According to r²SCAN, dissolved Bi in Ti5Si3 (P63/mcm) (rich limits set by the pure elements or spontaneous vacancies, ignoring other compounds) (remark: this method missed its lab check) has an activation energy for Ti-vacancy-mediated diffusion at equilibrium under Ti-rich conditions, referenced to the most stable site of 8.47 eV and an activation energy for Ti-vacancy-mediated diffusion at equilibrium under Si-rich conditions, referenced to the most stable site of 3.69 eV. At the r²SCAN level, Y solute in TiSi₂ (titanium disilicide) (Fddd, no. 70) (rich limits set by the pure elements or spontaneous vacancies, ignoring other compounds) (remark: this method missed its lab check; this route is in doubt) shows an activation energy for Ti-vacancy-mediated diffusion at equilibrium under Ti-rich conditions, referenced to the most stable site of 8.32 eV and an activation energy for Ti-vacancy-mediated diffusion at equilibrium under Si-rich conditions, referenced to the most stable site of 5.92 eV.